Simulation summary

[r2SCAN] lithium calcium zirconium fluoride (LiCaZr2F11) (C2/m): net spin moment = 0.00 μ_B/atom
[r2SCAN] intermetallic CeAu4Ga2 (I4/mmm) (remark: the magnetic order is undecided): net spin moment = 0.15 μ_B/atom
[PBE] CsHg2AlTe4 (I-42d): net spin moment = 0.00 μ_B/atom
[r2SCAN] Tm6PtSi2 (P-62m) (remark: 4f moments left out): net spin moment = 0.28 μ_B/atom
[r2SCAN] Li6Ir2Ga3 (R-3m): net spin moment = 0.00 μ_B/atom
[r2SCAN+U] calcium nickel fluoride (Ca2NiF7) (C2/m): net spin moment = 0.00 μ_B/atom
[PBE] PtTe2 (P-3m1): net spin moment = 0.00 μ_B/atom
[r2SCAN+U+rVV10] manganese bromide (MnBr) (C2/m): net spin moment = 0.00 μ_B/atom
[r2SCAN] CrTaO4 (I41md): net spin moment = 0.00 μ_B/atom
[r2SCAN] calcium thorium silicide (Ca2ThSi6) (P-3m1): net spin moment = 0.00 μ_B/atom
[r2SCANh] vacancy-ordered double perovskite Rb2TeCl6 (Fm-3m): net spin moment = 0.00 μ_B/atom
[r2SCAN] titanium manganese iron silicide (TiMnFe4Si2) (P4/mmm): net spin moment = 0.00 μ_B/atom